gas-phase dissociative electron attachment e⁻ + Ge(O)Me2 → Ge(O)Me + CH3⁻ | ωB97M-V//ωB97X-D3(BJ) (remark: not checked against measurements) | thermodynamic threshold (T = 0 K) 2.81 eV
aqueous oxidation of the Si-H bond of Si(OH)-H on an edge of a ten-atom cage cut from silicon and capped with H, as on a (100) face (a cluster model of silicon) by HO2⁻, 3 further explicit waters, etchant at 1 mol/L, multistep oxidation | LC-ωPBE-D3(BJ)/SMD//B3LYP-D4 (remark: this method missed its lab check; the change with temperature is unreliable) | log10(k_Eyring/s⁻¹) per bond at 80 °C with 1 mol/L etchant 0.6